Ge2O7S (Pmn2_1), (010) facet, top layer O (out of 3 O), then S, 2 O (out of 3 O) and O by r2SCAN+rVV10 → outward shift δz of outer O atoms with respect to mid-slab 0.21 angstrom
L12 AlCu3 (Pm-3m), (110) facet, top layer a half-occupied layer of CuAl, then 2 Cu by DFT-r2SCAN → outward shift δz of outer Al atoms with respect to mid-slab -0.12 angstrom, outward shift δz of outer Cu atoms with respect to mid-slab -0.15 angstrom
AuPd6Nb (P4/mmm), (101) facet, top layer a half-occupied layer of PdAu, then 2 Pd by DFT-r2SCAN → outward shift δz of outer Au atoms with respect to mid-slab -0.14 angstrom, outward shift δz of outer Pd atoms with respect to mid-slab -0.10 angstrom
SrMgCo2F8 (P2/m), (10-1) surface, ending in F over F and 2 F by r2SCAN+U → outward shift δz of outer F atoms with respect to mid-slab -0.19 angstrom
orthorhombic silicon diphosphide (Pnma), (001) facet, top layer P, then 2 P by r2SCAN+rVV10 → outward shift δz of outer P atoms with respect to mid-slab -0.02 angstrom
CsOH·3H2O (P2_1/c), (10-1) facet, top layer H, then CsH by r2SCAN+rVV10 → outward shift δz of outer H atoms with respect to mid-slab -0.98 angstrom
Co5Al6 (Immm), (100) surface, ending in Co5Al6 over Co5Al6 by DFT-r2SCAN → outward shift δz of outer Al atoms with respect to mid-slab 0.04 angstrom, outward shift δz of outer Co atoms with respect to mid-slab -0.04 angstrom
Rh2CrTe4 (C2/m), (001) facet, top layer Te, then Rh by DFT-r2SCAN → outward shift δz of outer Te atoms with respect to mid-slab -0.18 angstrom
MgGa2O4 (P4122), (110) surface, ending in half a plane of Ga over MgGaO4 and Ga by DFT-r2SCAN → outward shift δz of outer Ga atoms with respect to mid-slab -0.86 angstrom
Sn2Ba3P4 (P2_1/c), (10-1) facet, top layer Sn, then P by r2SCAN+rVV10 → outward shift δz of outer Sn atoms with respect to mid-slab -0.72 angstrom
InCa3Na3P4 (P6_3mc), (21-30) facet, top layer Na (out of NaCa), then Ca, Na (out of NaInP), P, P, NaCa, P, InP (out of NaInP), Ca (out of NaCa) and NaCa by DFT-r2SCAN → outward shift δz of outer Na atoms with respect to mid-slab -0.14 angstrom
Ba2CaB6O12 (R-3c), (10-14) surface, ending in O (out of BaO) over Ba (out of BaO) and B by DFT-r2SCAN → outward shift δz of outer O atoms with respect to mid-slab 0.01 angstrom
ThOTe (P4/nmm), (001) surface, ending in Te over Th by DFT-r2SCAN → outward shift δz of outer Te atoms with respect to mid-slab 0.00 angstrom
Cr3Ge (Pm-3n), (110) surface, ending in half a plane of Ge over Cr by DFT-r2SCAN → outward shift δz of outer Ge atoms with respect to mid-slab 0.06 angstrom
BiLa2N (P4/nmm), (001) facet, top layer La, then Bi by r2SCAN+rVV10 → outward shift δz of outer La atoms with respect to mid-slab -0.05 angstrom
TbZn (Pm-3m), (111) surface, ending in half a plane of Zn over Tb by DFT-r2SCAN → outward shift δz of outer Zn atoms with respect to mid-slab -0.36 angstrom
ErSF (P4/nmm), (001) surface, ending in S over Er by DFT-r2SCAN → outward shift δz of outer S atoms with respect to mid-slab 0.09 angstrom
CoPrSb2 (P4/nmm), (100) facet, top layer CoPrSb2, then CoPrSb2 by DFT-r2SCAN → outward shift δz of outer Co atoms with respect to mid-slab -0.22 angstrom, outward shift δz of outer Pr atoms with respect to mid-slab -0.13 angstrom
orthorhombic yttrium trifluoride (Pnma), (001) facet, top layer 2 F, then F by DFT-r2SCAN → outward shift δz of outer F atoms with respect to mid-slab 0.40 angstrom
Y2SnSe4 (C2/m), (30-1) surface, ending in 2 Se over Y by r2SCAN+rVV10 → outward shift δz of outer Se atoms with respect to mid-slab -0.09 angstrom
Ba2Nd2Cu2Ti2O11 (P4/mmm), (101) surface, ending in half a plane of Nd over CuO2 by DFT-r2SCAN → outward shift δz of outer Nd atoms with respect to mid-slab -0.46 angstrom
NiPt5 (Cmmm), (010) surface, ending in 2 Pt over NiPt by DFT-r2SCAN → outward shift δz of outer Pt atoms with respect to mid-slab -0.05 angstrom
GaLaOSe2 (Pca2_1), (010) facet, top layer Se, then Ga by DFT-r2SCAN → outward shift δz of outer Se atoms with respect to mid-slab 0.20 angstrom
Ga2InAu2 (P6_3/mmc), (10-10) facet, top layer a half-occupied layer of In, then AuGa by DFT-r2SCAN → outward shift δz of outer In atoms with respect to mid-slab -0.32 angstrom
ZrHfO (P2_1/c), (010) facet, top layer a half-occupied layer of O, then HfZr by DFT-r2SCAN → outward shift δz of outer O atoms with respect to mid-slab -0.14 angstrom
CaC2O4 (calcium ethanedioate) (Pmna), (301) facet, top layer CaCO2, then CO2 by DFT-r2SCAN → outward shift δz of outer Ca atoms with respect to mid-slab -0.11 angstrom, outward shift δz of outer C atoms with respect to mid-slab -0.09 angstrom
Ta (P-421m), (001) surface, ending in half a plane of Ta over 11 Ta by DFT-r2SCAN → outward shift δz of outer Ta atoms with respect to mid-slab -0.14 angstrom
orthorhombic-I zirconium oxide, (112) facet, top layer O, then 2 O by DFT-r2SCAN → outward shift δz of outer O atoms with respect to mid-slab -0.10 angstrom
monoclinic barium bismuth oxide (C2/m), (001) facet, top layer a half-occupied layer of Bi, then 2 O by DFT-r2SCAN → outward shift δz of outer Bi atoms with respect to mid-slab -0.14 angstrom
CoMgLa2 (C2/m), (20-1) facet, top layer La, then Mg by DFT-r2SCAN → outward shift δz of outer La atoms with respect to mid-slab -0.16 angstrom
Ca2V2O7 (calcium pyrovanadate) (C2/m), (010) facet, top layer Ca, then 2 O by DFT-r2SCAN → outward shift δz of outer Ca atoms with respect to mid-slab -0.25 angstrom
NbTl3Se4 (I-43m), (100) facet, top layer 2 Se, then Tl3Nb by r2SCAN+rVV10 → outward shift δz of outer Se atoms with respect to mid-slab -0.06 angstrom